C2221 Y3TaO7(100) on R-3m CaCN2(01-12) was studied in r2SCAN+rVV10 with HSE06 band edges, where its valence band offset (Y3TaO7 relative to CaCN2) equals -0.983 eV and its conduction band offset (Y3TaO7 relative to CaCN2) equals -0.772 eV.

Within r2SCAN meta-GGA, Cr3FeAs4 (P2/m) is found to have a maximum magnetic moment on an individual atom of 3.04 μ_B, a magnetization of 0.57 T, a magnitude of the spin polarisation of the Fermi-level density of states of 28 % and an E(lowest non-FM order) − E(FM) of -16 meV per magnetic atom.

Pnnm OsP2(101) on F-43m InP(100) was studied in r2SCAN+rVV10, where its shortest interatomic distance across the interface equals 2.12 Å.

the Ti5Si3(10-10) (P6_3/mcm)/HgCdTe2(100) (P-4m2) [zincblende (110)] interface, lattice match 2 was studied in r2SCAN+rVV10 with HSE06 band edges (remark: this method failed a lab check: a barrier's change between two metals on one substrate), where its Schottky barrier Φ_n equals -0.390 eV and its Schottky barrier Φ_p equals 0.823 eV.

Within r2SCAN+rVV10, P63/mmc BaAgSb(0001) on P63/mmc GaSe(0001) is found to have a work per unit area to separate the interface into two free surfaces of 0.376 J m-2, a shortest interatomic distance across the interface of 3.33 Å and an interface dipole Δ of -2.06 eV.

Within r2SCAN+rVV10, TiO2(101) (I4_1/amd) covered by Au2O3(010) (Fdd2) is found to have a work per unit area to separate the interface into two free surfaces of 2.25 J m-2, a shortest interatomic distance across the interface of 2.00 Å and an interface dipole Δ of -0.172 eV.

Within r2SCAN+rVV10, I4/mmm Ba2SnO4(001) on I-42d AgAlS2(101) is found to have a work per unit area to separate the interface into two free surfaces of 0.939 J m-2, a shortest interatomic distance across the interface of 1.71 Å and an interface dipole Δ of -2.71 eV.

Within r2SCAN+rVV10 with HSE06 band edges, the InAs(110) (F-43m)/Ca3BiN(110) (Pm-3m) heterointerface is found to have a valence band offset (InAs relative to Ca3BiN) of -0.583 eV and a conduction band offset (InAs relative to Ca3BiN) of -1.00 eV.